Calculated properties

Crystal & Symmetry & Case & Method & Remark & E$_{surf}$ [J m-2] \\
\hline
Sc3CoAs2 & Pnma & (201) surface, no spin & r2SCAN & - & 1.35 \\
CdCs$_2$I$_6$Sr & I4/m & (001) facet & r2SCAN+rVV10 & - & 0.22 \\
ordered Sn$_{0.5}$Ge$_{0.5}$ & C2/m & (31-1) facet & r2SCAN & - & 0.81 \\
HfFe4Si2 & Pnnm & (121) surface & r2SCAN & - & 2.27 \\
Cs3NaGe2Si2 & Pnma & (101) surface & r2SCAN & perhaps lowered by a distortion & 0.26 \\
Cd$_4$Hg$_3$I$_2$Te$_6$ & Cm & (201) facet & r2SCAN+rVV10 & - & 0.31 \\
Na$_3$SbSe$_3$Te & R3m & (11-20) facet & r2SCAN+rVV10 & - & 0.32 \\
ordered GeSe$_{0.5}$S$_{0.5}$ & P2$_1$/m & (201) facet & r2SCAN+rVV10 & - & 0.33 \\
La2TiNbO3N3 & R3 & (02-21) surface & r2SCAN & - & 1.41 \\
CClMgSc & P6$_3$mc & (10-10) facet & r2SCAN & - & 0.98 \\
Ga2Si2O7 & C2/m & (110) surface & r2SCAN & - & 0.67 \\
Ni$_9$Ta$_2$W & I4/mmm & (116) facet, spin-unpolarized & r2SCAN & - & 2.58 \\